DFT results

With PBEsol on r2SCAN geometries, we obtain for dissolved Be in V₂N (vanadium nitride) [#162] (Δμi ≤ 0 and vacancy E_f ≥ 0 as the only bounds on the rich limits, no limits from other compounds) (remark: the same calculation in r2SCAN missed its lab check; this route is in doubt) an equilibrium activation energy Q for diffusion via V vacancies in the V-rich limit, measured from its lowest-energy site of 5.42 eV and an equilibrium activation energy for diffusion by the V vacancy mechanism, relative to its most stable site (N-rich limit) of 3.52 eV.